compound; symmetry; theory; result
HfCoGe2; P4/nmm; PBEsol; "elastic constant C33 200.9 GPa; elastic constant C44 103.2 GPa; Poisson's ratio (Hill average) 0.256; longitudinal speed of sound in a polycrystal 4.985 km/s; transverse speed of sound in a polycrystal 2.854 km/s; elastic Debye temperature 380.2 K"
alpha-Zr2N2S; -; PBEsol; "elastic constant C33 260.2 GPa; elastic constant C44 100.9 GPa; Poisson's ratio (Hill average) 0.287; longitudinal speed of sound in a polycrystal 7.066 km/s; transverse speed of sound in a polycrystal 3.859 km/s; elastic Debye temperature 528.4 K"
Hf2V3Pt; R-3m, No. 166; PBEsol; "elastic constant C33 332.9 GPa; elastic constant C44 90.01 GPa; Poisson's ratio (Hill average) 0.313; longitudinal speed of sound in a polycrystal 4.955 km/s; transverse speed of sound in a polycrystal 2.587 km/s; elastic Debye temperature 342.6 K"
Ni2AlSi2; P-3m1, No. 164; PBEsol; "elastic constant C33 320.9 GPa; elastic constant C44 49.19 GPa; Poisson's ratio (Hill average) 0.341; longitudinal speed of sound in a polycrystal 6.788 km/s; transverse speed of sound in a polycrystal 3.331 km/s; elastic Debye temperature 479.8 K"
TaHf2AlB8; P6/mmm; PBEsol; "elastic constant C33 426.8 GPa; elastic constant C44 114.2 GPa; Poisson's ratio (Hill average) 0.214; longitudinal speed of sound in a polycrystal 7.005 km/s; transverse speed of sound in a polycrystal 4.225 km/s; elastic Debye temperature 662.3 K"
YGa2Si2; P-3m1; PBEsol; "elastic constant C33 114.9 GPa; elastic constant C44 56.25 GPa; Drude plasma energy (mean over directions) 4.805 eV; Drude plasma energy (in the basal plane) 5.436 eV; Drude plasma energy (along c) 3.186 eV; resistivity times mean free path, ρλ (mean over directions) 18.65 10⁻¹⁶ Ω m²"
MgLa2Hg3; P4/mmm, No. 123; PBEsol; "elastic constant C33 93.73 GPa; elastic constant C44 33.84 GPa; Poisson's ratio (Hill average) 0.323; longitudinal speed of sound in a polycrystal 2.889 km/s; transverse speed of sound in a polycrystal 1.478 km/s; elastic Debye temperature 168.5 K"
MgLaNS; P4/mmm, No. 123; PBEsol; "elastic constant C33 154.6 GPa; elastic constant C44 42.36 GPa; Poisson's ratio (Hill average) 0.256; longitudinal speed of sound in a polycrystal 6.105 km/s; transverse speed of sound in a polycrystal 3.497 km/s; elastic Debye temperature 436.3 K"